Calculated properties

crystal & system & functional & result \\
\hline
H-terminated 4H-SiC(0001) with one H bonded to every topmost Si & recoil ejection of SiH from the surface, kick 25° from the outward normal at a random open azimuth to the group SiH as a whole, which has 3 Si-C bonds to the surface and whose Si lies 1.49 Å below the highest atom, 0.98 nm² cell at 0 K, one trajectory after a recoil of 14.91 eV & r²SCAN molecular dynamics & largest displacement of any substrate atom when the SiH fragment breaks free of the surface 0.39 angstrom \\
initially clean Mo(100) with 7.6 S atoms added per nm² & recoil ejection of MoS from the surface, outward-normal kick to the whole MoS group incl. shared ligands, 9 Mo-Mo, 3 Mo-S and 4 S-Mo bonds to the surface, Mo 1.25 Å below the highest atom, 0.79 nm² cell, 0 K, single trajectory at 10.25 eV recoil & r²SCAN molecular dynamics & largest displacement of any substrate atom when the MoS fragment breaks free of the surface 0.39 angstrom \\
Si(110), with one H on each top Si atom, then modified (added HF: 2.4 per nm²) & recoil ejection of SiF3 from the surface, kick along the outward normal to the group SiF3 as a whole, which has 1 Si-Si bond to the surface and whose Si lies 0.95 Å below the highest atom, 1.25 nm² cell at 0 K, one trajectory after a recoil of 5.433 eV & r²SCAN molecular dynamics & largest displacement of any substrate atom when the SiF$_{3}$ fragment breaks free of the surface 1.47 angstrom \\
initially clean Al(111) with 7.3 F atoms added per nm² & recoil ejection of AlF from the surface, recoil: 9.413 eV to whole AlF, direction: outward normal, Al-F bonds to surface: 3, depth of group's Al below highest atom: 1.58 Å, cell: 0.83 nm², temperature: 0 K, one trajectory & r²SCAN molecular dynamics & largest displacement of any substrate atom when the AlF fragment breaks free of the surface 1.43 angstrom \\
hydroxylated m-HfO$_{2}$ ($\bar{1}$11) bearing 2.3 on-top OH/nm² and 2.3 bridge-bonded OH/nm² & recoil ejection of OH from the surface, recoil: 8.009 eV to whole OH, direction: outward normal, O-Hf bonds to surface: 2, depth of group's O below highest atom: 1.22 Å, cell: 1.31 nm², temperature: 0 K, one trajectory & r²SCAN molecular dynamics & largest displacement of any substrate atom when the OH fragment breaks free of the surface 0.60 angstrom \\